Calculated properties

formula, space group, theory, remark, formation energy from the elements [eV per atom], measured
HgPb₅Te₆, C2/m, DFT-PBEsol, -, -0.29, -
Al₂W₂S₅O₃, P1, DFT (LDA), doubtful: it includes the strain energy of another functional's geometry, -1.40, -
hexagonal HfB₂, -, SCAN, -, -1.05, formation enthalpy -329 kJ/mol (298 K)
Ga₅ScN₆, P3m1, PET-MAD-S 1.6 (machine-learned potential), -, -0.85, -
MoW₂V₂Ta, Amm2, GAM, -, -0.04, -
Sn₃CdPb₂Se₆, C2/m, rSCAN, doubtful: it includes the strain energy of another functional's geometry, -0.53, -
AlGaInSb₃, Cm, DFT (r2SCAN), -, -0.24, -
CuMoTi₂, P4/mmm, hybrid DFT (HSE06), -, -0.09, -
Sr₂Li₃NaS₄, Cm, DFT (LDA), doubtful: it includes the strain energy of another functional's geometry, -1.71, -
ScAgCuGa, F-43m, BEEF-vdW, -, -0.28, -
AuAg₃O₂, R3̄m, MACE-MPA-0 (machine-learned potential), -, -0.17, -
MoMn5, C2/m, DFT-PBEsol, -, 0.11, -
MnKSe₂, I4̄m2, hybrid DFT (HSE06), doubtful: it relaxed to a cell whose proportions differ from the given one's by over 8%, -0.90, -
NbTiGe, Pmmn, hybrid DFT (HSE06), doubtful: it includes the strain energy of another functional's geometry, -0.58, -
SnCuS₃, R3̄, DFT (LDA), doubtful: it includes the strain energy of another functional's geometry, -0.30, -
NbIn₃S₄, I4̄3m, r2SCAN+rVV10, -, -0.69, -